Calculated properties

| compound | space group | system | functional | cleavage energy E_cl [J/m^2] |
|---|---|---|---|---|
| ScGeSe3 | #36 | atomically thin sheet, 2 layers | rVV10 | 0.37 |
| YInI6 | C2 | sheet, 3 layers | rVV10 | 0.26 |
| Mo3S2SeTe3 | #8 | atomically thin sheet, 2 layers | rVV10 | 0.51 |
| SnZnSe2 | #186 | atomically thin sheet, 3 layers | rVV10 | 0.39 |
| AuNbS3 | #11 | atomically thin sheet, 2 layers | HSE06+D3 | 0.38 |
| BiTeSe4 | P2/m | sheet, 1 layer | r²SCAN+D3(BJ) | 0.38 |
| SnGeSe4 | #11 | atomically thin sheet, 2 layers | HSE06+D3 | 0.23 |
| SnSe2 | #166 | atomically thin sheet, 3 layers | r²SCAN+D3(BJ) | 0.29 |